Q: What does PBEsol give for the (010) surface of Y6PSe3S2 (space group C2/m) (11.8 Å film)?
A: The work function φ is 2.70 eV.

Q: What does revTPSS give for a (001) slab of pyrite-type GeN2 (slab thickness = 7.0 Å)?
A: The IP is 4.89 eV.

Q: What does PBEsol give for a neutral Ba interstitial in BaPd2Ga (space group Pmmn) (32-atom cell, from the pure elements)?
A: The formation enthalpy is 1.48 eV.

Task: estimate the rVV10 result for a Ta-for-Pb substitution in beta-plumbous oxide (substituted fraction x = 1/16).
Answer: substitutional energy -1.01 eV